Computed values

orthorhombic HfCrCo [No. 38], neutral $\mathrm{V_{Cr}}$ (next to 2 Co, 4 Cr and 6 Hf), supercell of 36 atoms / TM / density of states within about 0.4 eV of the Fermi energy 1.141 states/eV per atom
tetragonal RuCu$_{3}$S$_{4}$ [No. 121] / r²SCAN / density of states within about 0.4 eV of the Fermi energy 0.435 states/eV per atom
monoclinic SrY$_{4}$Pt$_{4}$ [No. 12] / PBEsol / density of states within about 0.4 eV of the Fermi energy 0.681 states/eV per atom
Sr4MgLa [Amm2] / r²SCAN+SOC / density of states within about 0.4 eV of the Fermi energy 1.366 states/eV per atom
cubic Pd$_{3}$In [No. 221], $\mathrm{Be_{Pd}}$, site fraction 1/24 / r²SCAN+SOC / density of states within about 0.4 eV of the Fermi energy 0.530 states/eV per atom
Ti5Ni5Ge6 [Pm] / r²SCAN / density of states within about 0.4 eV of the Fermi energy 0.637 states/eV per atom
B2 CoSi, $\mathrm{Zn_{Co}}$, site fraction 1/16 / PBEsol / density of states within about 0.4 eV of the Fermi energy 0.730 states/eV per atom / spin polarisation of the electronic states near the Fermi level -19.52 % / net spin magnetic moment per cell 4.36 Bohr magnetons / maximum spin magnetic moment on a single atom 0.432 Bohr magnetons
MnGa2SbO8 [Cmmm], neutral O vacancy (next to 2 Ga and 1 Sb), 24-atom cell / r²SCAN / density of states within about 0.4 eV of the Fermi energy 0.001 states/eV per atom / net spin magnetic moment per cell 6 Bohr magnetons / maximum spin magnetic moment on a single atom 2.627 Bohr magnetons
monoclinic Rh$_{6}$PtGa [No. 12], neutral $\mathrm{Pt_{Ga}}$, supercell of 32 atoms / vdW-DF3-opt2 / density of states within about 0.4 eV of the Fermi energy 1.287 states/eV per atom
B2 CoAl [No. 221], $\mathrm{Zr_{Al}}$, site fraction 1/16 / HSE06 / density of states within about 0.4 eV of the Fermi energy 0.343 states/eV per atom
InSb-IV [No. 63], $\mathrm{Sn_{Sb}}$ (6-fold site), site fraction 1/12 / r²SCAN (remark: doubtful: this method may have relaxed the cell to another structure than the given one) / density of states within about 0.4 eV of the Fermi energy 0.382 states/eV per atom
hexagonal La$_{2}$Rh$_{3}$Ge [No. 194] / HSE06 / density of states within about 0.4 eV of the Fermi energy 0.528 states/eV per atom
trigonal BaSr$_{2}$Ca$_{4}$ [No. 156] / HISS / density of states within about 0.4 eV of the Fermi energy 0.997 states/eV per atom
Fr2CrSe2 [Ibam], Fe substituting for Cr, 1 in 6 / r²SCAN / density of states within about 0.4 eV of the Fermi energy 0.356 states/eV per atom / spin polarisation of the electronic states near the Fermi level 82.34 % / net spin magnetic moment per cell 24 Bohr magnetons / maximum spin magnetic moment on a single atom 3.669 Bohr magnetons
rhombohedral Mg$_{6}$In$_{8}$Ga [No. 148] / r²SCAN / density of states within about 0.4 eV of the Fermi energy 0.367 states/eV per atom
Zr3Sb4 [I4/mmm], Si substituting for Sb (next to 4 Sb and 6 Zr), 5% Si / r²SCAN / density of states within about 0.4 eV of the Fermi energy 0.474 states/eV per atom
hexagonal ScZn$_{2}$ [No. 194] / AM05 / density of states within about 0.4 eV of the Fermi energy 0.872 states/eV per atom
TaW3S2Se6 [P-6m2], Sb substituting for Se (site 1 of 3), 1 in 18 / r²SCAN / density of states within about 0.4 eV of the Fermi energy 0.198 states/eV per atom
Mg3ZnIn2 [P4/mmm], neutral In vacancy, 24-atom cell / r²SCAN / density of states within about 0.4 eV of the Fermi energy 0.372 states/eV per atom
hexagonal Fe$_{2}$Co [No. 187], $\mathrm{Cu_{Co}}$, site fraction 1/18 / r²SCAN / density of states within about 0.4 eV of the Fermi energy 1.000 states/eV per atom / spin polarisation of the electronic states near the Fermi level -72.47 % / net spin magnetic moment per cell 128 Bohr magnetons / maximum spin magnetic moment on a single atom 2.810 Bohr magnetons
tetragonal LaFeRuGe$_{2}$ [No. 119], neutral $\mathrm{V_{Ru}}$, supercell of 25 atoms / PBEsol / density of states within about 0.4 eV of the Fermi energy 0.814 states/eV per atom / spin polarisation of the electronic states near the Fermi level -17.47 % / net spin magnetic moment per cell 2.015 Bohr magnetons / maximum spin magnetic moment on a single atom 0.667 Bohr magnetons
NbW3S6Te2 [Cm], neutral S vacancy (site 2 of 6), 24-atom cell / r²SCAN+D3(BJ) / density of states within about 0.4 eV of the Fermi energy 0.316 states/eV per atom
cubic CaYAgIn [No. 216] / HSE06 / density of states within about 0.4 eV of the Fermi energy 0.407 states/eV per atom
monoclinic SnGe$_{4}$Si [No. 6] / r²SCAN / density of states within about 0.4 eV of the Fermi energy 0.043 states/eV per atom
tetragonal V$_{4}$SbSe$_{8}$ [No. 119], neutral vanadium-on-Se antisite defect (7-fold site), supercell of 26 atoms / HSE06 (remark: doubtful: a label or description may not fit the structure that was computed) / density of states within about 0.4 eV of the Fermi energy 0.199 states/eV per atom / spin polarisation of the electronic states near the Fermi level 18.42 % / net spin magnetic moment per cell 14.65 Bohr magnetons / maximum spin magnetic moment on a single atom 1.876 Bohr magnetons
monoclinic ordered Ge$_{0.5}$Si$_{6.5}$C [No. 8], $\mathrm{P_{Si}}$ (site 1 of 10), site fraction 1/26 / GFN1-xTB (tight binding) / density of states within about 0.4 eV of the Fermi energy 0.164 states/eV per atom
CuCrO4 [C2/c], neutral O vacancy (site 2 of 2), 36-atom cell / PBEsol / density of states within about 0.4 eV of the Fermi energy 0.283 states/eV per atom / spin polarisation of the electronic states near the Fermi level 3.33 % / net spin magnetic moment per cell 0.990 Bohr magnetons / maximum spin magnetic moment on a single atom 0.313 Bohr magnetons
PdNiAuIn2 [P3m1], neutral Au-on-Ni antisite (next to 1 Au, 7 In and 3 Ni), 30-atom cell / HSE12 / density of states within about 0.4 eV of the Fermi energy 0.315 states/eV per atom
Ti3Zn2O [P4132] / PBEsol / density of states within about 0.4 eV of the Fermi energy 0.816 states/eV per atom
cubic Ra$_{2}$CaPtO$_{6}$ [No. 225], neutral $\mathrm{Ra_{Ca}}$, supercell of 40 atoms / r²SCAN / density of states within about 0.4 eV of the Fermi energy 0.661 states/eV per atom
rhombohedral CuInTe$_{2}$ [No. 160], neutral $\mathrm{Cu_{i}}$, supercell of 28 atoms / r²SCAN / density of states within about 0.4 eV of the Fermi energy 0.185 states/eV per atom
Zr3SiGe2 [C2/c] / mBEEF / density of states within about 0.4 eV of the Fermi energy 0.351 states/eV per atom